Calculated properties

1. cubic ZnIrRhZr (space group #216): r2SCAN plasma frequency 2.58 eV, rms Fermi velocity 6.01 ×10⁵ m/s, resistivity times mean free path 47.4 ×10⁻¹⁶ Ω m²
2. cubic Pt4MgCa (space group #216): r2SCAN mean Bader basin volume (Ca) 12.4 Å³, mean Bader basin volume (Mg) 6.8 Å³, mean Bader basin volume (Pt) 22.1 Å³
3. orthorhombic SnCdFr2 (space group #63): r2SCAN nearest neighbours (Cd–Sn) 2.77 Å, nearest neighbours (Fr–Cd) 4.13 Å
4. triclinic C22H8F14N2O4 (space group #2): r2SCAN+rVV10 shifted to the HSE06 gap refractive index at 589 nm (at 48° from a) 1.48, refractive index at 589 nm (at 27° from c) 1.99, refractive index at 589 nm (at 45° from b) 2.09